cubic Dy2O3, substitutional vanadium on the Dy site, on the 24d site with 6 O neighbours at a mean 2.28 Å / r2SCAN / d_min(V–O), q = +2 1.78 Å / vanadium displacement from the lattice site in the +2 charge state 0.20 Å / d_min(V–O), q = -1 2.22 Å / vanadium displacement from the lattice site in the -1 charge state 0.07 Å